hybrid DFT (HSE06) gives rhombohedral Zn4SeS3 (R3m, No. 160) an electron complexity factor (HSE06) of 1, a HSE06 electron effective mass along the lightest direction of 0.19 m₀, a largest principal electron effective mass (HSE06) of 0.19 m₀, a minimum same-k energy spacing from the lowest conduction band to the next near the conduction band minimum in HSE06 of 1.07 eV, an assured Fermi surface complexity factor for electrons from HSE06 of 1 and an assured DOS mass m_d* for electrons from HSE06 of 0.19 m₀.